Calculated properties

C (Fd-3m), Os on C's site, charge +1, spin 1/2, about D2d symmetry, nucleus: Os with 12 C at 1.83 to 2.59 Å, part of the defect and with the most spin by HSE06 (remark: transition-metal guests' couplings missed their lab check; the orbital term is left out, and may be large; the isotropic part lacks core polarization; in a test radical the isotropic part was over 25% off the all-electron value) → dipolar hyperfine coupling constant T of ¹⁸⁹Os (A∥ = A_iso + 2T) 75.9 MHz
amorphous 2:1:3 indium-gallium-zinc oxide, O atom (neighbours Ga at 1.86 Å (which has 4 O), Zn at 1.98 Å (4 O), Zn at 2.06 Å (4 O), In at 2.25 Å (6 O)), quenched, defect-free, sample ID 6 by r2SCAN ΔSCF (remark: not checked against measurements; a learned potential made the glass) → O 1s core-level shift (CLS) from the mean O binding energy in the pristine film 0.57 eV
rhombohedral molybdenum disulphide, Ir_Mo defect by HSE06 (remark: a charge may not be stable) → lowest stable defect charge state -2 e
subsurface Cl_i beneath Si/Ti-terminated Ti5Si3(0001), Cl: 2.1 at./nm², strongest-binding site ≤ 2.15 Å deep by rev-vdW-DF2 (remark: run without spin, though it may be magnetic) → Cl vibrational frequency (lowest of three modes, frozen lattice) 286 cm^-1, vibrational wavenumber of Cl in the frozen host (intermediate mode of three) 312 cm^-1, frequency ν of the stiffest of the three localized Cl modes with the host held fixed 313 cm^-1
Zr at the Σ13 (31-40)[0001] STGB in hcp Ru, solute on the most highly compressed Ru site, 0.83 nm² of boundary per solute atom by r2SCAN (remark: this method missed its lab check) → segregation energy relative to a substitutional site in bulk Ru (negative = favorable segregation) -0.28 eV
regular Hf atom (as a self-trapping site) near the interface of amorphous HfO2 on amorphous In3GaZn2O8, 4.0 Å into the amorphous HfO2 from interface 2, at a site bonded to 5 O, Fermi level at the VBM of amorphous In3GaZn2O8 by r2SCAN (remark: one site in one model; not checked against measurements) → E_f(q = 0) relative to the neutral as-built site 0.00 eV
amorphous In-Zn mixed oxide with a molar In-to-Zn ratio of 1:2, O atom (neighbours Zn at 1.96 Å (which has 4 O), Zn at 1.99 Å (4 O), In at 2.17 Å (6 O), Zn at 2.21 Å (5 O)), defect-free quenched configuration #1, spectral broadening 1 eV, measured ZnO peak used as the energy calibration standard by r2SCAN with a full core hole (remark: not checked against measurements; a learned potential made the glass) → O K-edge σ_abs at peak 1 of 4 0.94 Mb, O K-edge XAS intensity at the top of peak 2 of 4 (as a cross section) 0.86 Mb, O K-edge XAS peak height (absolute cross section, 3rd of 4 peaks) 0.52 Mb, O K-edge XAS intensity at the top of peak 4 of 4 (as a cross section) 0.37 Mb
HfZrO4 (Pc), N on O's site next to N on O's site, polar orthorhombic phase, Hf and Zr in alternate (001) planes, charge -1, spin 1/2, on the O site with 2 Hf and 1 Zr at a mean 2.11 Å and the O site with 2 Hf and 2 Zr at a mean 2.19 Å, about C1 symmetry, nucleus: Zr with 5 O at 2.06 to 2.29 Å and 2 N at 2.09 to 2.21 Å, 2.21 Å from the atom with the most spin by PBEsol on HSE06 geometries (remark: this charge is never the stable one; the sign means little, as η is near 1) → e²qQ/h (⁹¹Zr) 22.3 MHz
A-lanthana, Hf_La-Hf_La, charge +2, on the O site with 4 La at 2.37 to 2.45 Å, atom: O with 2 Hf at 2.22 Å, 4 La at 2.66 to 3.25 Å and 3 O at 2.83 to 2.87 Å, 2.2 Å from the defect by r2SCAN ΔSCF (remark: such values missed their lab check) → O 1s core-level shift relative to the same site in the perfect crystal 0.96 eV, O 1s core-level binding energy shift relative to the average over O sites in the perfect crystal 0.70 eV, initial-state contribution to the O 1s core-level shift relative to the same site in the perfect crystal 0.72 eV, final-state contribution to the O 1s core-level shift relative to the same site in the perfect crystal 0.24 eV
aqueous [VO(NH2OH)(H2O)4]²⁺, distorted octahedral, doublet, ligand bound by 1 O on N, protonated at amine N; ligand, in any protonation state: hydroxylamine by ωB97M-V/SMD//B3LYP-D4 with no outer waters → Wiberg bond order from V to the ligand's O on N 0.55, Wiberg bond index (WBI) of the V–oxo bond 2.12, lowest V–OH2 Wiberg bond index 0.17, largest V–water Wiberg bond order 0.34
rutile tin dioxide (P4_2/mnm, #136), In_Sn-Nb_Sn, lowest-energy structure taken separately for each charge by HSE06 (remark: not checked against measurements) → lowest principal value of the force dipole tensor at defect charge q = 0 (positive when it dilates the crystal) 1.7 eV, second-largest principal component of the elastic dipole tensor for charge state 0 (positive if the defect expands the lattice) 1.8 eV, highest principal component of the elastic dipole tensor, P_max (charge state 0, positive for expansion of the host) 3.5 eV
amorphous WSi2 with one W atom replaced by Mg, arithmetic mean over sites by RPBE on r2SCAN geometries (remark: not checked against measurements; a learned potential made the glass; only 2 sites gave a value; sites were chosen for an easy hop of the host's atom) → activation energy offset from tungsten self-diffusion by vacancy hopping (migration energy difference minus vacancy binding energy) -1.88 eV
silicon (Fd-3m, #227), S_i at the undissociated 60° dislocation core, Burgers vector 1/2⟨110⟩, line along ⟨110⟩, glide plane (111), core structure: glide set, with a 5/7 ring and its core atoms paired along the line, one defect per 15.4 Å of line by dielectric-dependent r2SCAN hybrid on r2SCAN geometries (remark: the same calculation in r2SCAN missed its lab check) → defect–dislocation interaction energy at defect charge q = 0, with attraction counted as positive 2.78 eV
pristine molybdenum (110) surface, one impact of a neutral 35 eV Ar atom, θi = 0°, aim point 0.1 Å off the centre of the largest gap between the top atoms, impact parameters 1.56 Å and 1.72 Å to two Mo atoms at the top, T = 0 K, at the instant of maximum force on the projectile by r2SCAN+rVV10 on r2SCAN geometries (remark: not checked against measurements; one trajectory, not a mean) → potential energy change ΔE_pot from the resting slab and far-off projectile 17.41 eV
the intermediate in the aqueous oxidation of the Si-Si bond of SiF3-SiH2SiH3 (a cluster model of silicon) by peracetic acid, 3 further explicit waters, etchant at 1 mol/L, multistep oxidation; at this point: adduct by ωB97M-V/SMD//B3LYP-D4 → Wiberg bond index of the Si–Si bond to the leaving group 0.85, IAO charge on the central Si atom 1.67 e, q_IAO(leaving Si) 0.10 e, WBI of the newly formed Si–O bond 0.50
single cobalt adatom at a close-packed step of Ir(100) by transition-state theory on r2SCAN+rVV10 (remark: this method missed its lab check on barriers; the prefactor is assumed, and may be tenfold off) → exchange-mediated step-descent rate per path, 25 °C 2.2e-16 s⁻¹, exchange-mediated step-descent rate per path, 100 °C 1.1e-10 s⁻¹, exchange-mediated step-descent rate per path, 250 °C 0.00035 s⁻¹, exchange-mediated step-descent rate per path, 400 °C 1.4 s⁻¹
S(O)2(OH)(OOH) + SiH(OH)(SiH3)2 reaction yielding H2SO4 + Si(OH)2(SiH3)2 in water, undissociated solutes at 1 mol L⁻¹ in pure water, no explicit solvent molecules by ωB97M-V/C-PCM//B3LYP-D4 (remark: checked against only a few measurements) → free-energy change ΔG from reactants to products at 25 °C -449.9 kJ mol⁻¹
2H-WSe2 (P63/mmc), Sb on Se's site by HSE06 (remark: may be too deep; not checked against measurements) → (0/1-) acceptor level above the valence band 0.12 eV
antipolar orthorhombic (Pbca) Hf0.5Zr0.5O2 with Sn on 6.25% of the cation sites, clamped to the polar phase's (001) plane at +2% biaxial strain, in its own lowest orientation, one quasi-random Hf15Zr15Sn2O64 cell by PBEsol (remark: not checked against measurements) → relative energy with respect to the ferroelectric Pca2_1 film -14.3 meV per formula unit
Gd,F-codoped polar orthorhombic HfO2 (Pca2₁) with Gd on 12.5% of cation sites and F on 6.25% of anion sites, zero external stress, random alloy modelled by one Hf28Gd4O60F4 SQS by LDA (remark: not checked against measurements; 4f levels left out) → calculated bandgap energy (counting any defect levels) 4.28 eV
O diffusion along the Σ9 (114)[1-10] STGB in fcc Au by RPBE (remark: the same calculation in r2SCAN missed its lab check) → ΔE_seg (reference: most stable solute site in bulk Au, negative = segregation favored) -0.34 eV
β-gallium(III) oxide (C2/m, #12), Ge_Ga-N_O, charge +1, spin 1/2, on the Ga site with 4 O at a mean 1.84 Å and the O site with 3 Ga at a mean 1.87 Å, about C1 symmetry, nucleus: Ga with 3 O at 1.83 to 1.86 Å and 1 N at 1.91 Å, 1.91 Å from the atom with the most spin by PBEsol on HSE06 geometries (remark: the isotropic part lacks core polarization) → isotropic hyperfine parameter a(⁶⁹Ga) -91.1 MHz, b(⁶⁹Ga) (axial hf term, A∥ = a + 2b) 2.06 MHz
the reaction Ni(cyclo[C(CHCH3)CHCHCHCH])(EtCp)* → Ni(EtCp)* + cyclo[C(CHCH3)CHCHCHCH]* on Al-terminated Ni2Al3(10-11) by r2SCAN+rVV10//rev-vdW-DF2 (remark: this method puts whole depositions too far uphill) → energy change of the surface reaction, each species adsorbed on its own -1.16 eV
the aqueous cleavage of the Zr-N bond of Zr(OH)3-NHZr(OH)3 (a cluster model of the oxidised surface of a nitride of Zr) by H2O2 (keeping its O-O bond), 3 further explicit waters, etchant at 1 mol/L, a path on which the metal first binds the new group by ωB97M-V/SMD//B3LYP-D4 (remark: this method missed its lab check; includes the metal's uptake of water; the metal may hold too few waters; forms with a further bridge, which can be much lower, were left out) → G_TS4 − ΣG(isolated reactants) at 25 °C (cleavage of the Zr–N bond and transfer of H) -118.0 kJ mol⁻¹, ΔG of the product complex vs. separated reactants (25 °C) -219.7 kJ mol⁻¹